C_O+H near the a-SiO2/a-InGaZnO4 interface (model 2), a-InGaZnO4 side of interface 1, d = 1.9 Å by r²SCAN (remark: one site in one model; a metastable level in HSE06; the glass itself may hold the carrier; its depth differs with its charge; the same calculation in HSE06 missed its lab check) -> ε(0/-1) − E_VBM, a-InGaZnO4 1.39 eV
N replacing O near the interface of an amorphous Al2O3 layer on amorphous InGaZnO4, a-Al2O3 side, 2.6 Å from interface 2, site with 2 Al nearest neighbors by r²SCAN (remark: one site in one model; one charge is only metastable; the same calculation in HSE06 missed its lab check) -> ε(0/-1) − E_VBM, a-InGaZnO4 1.84 eV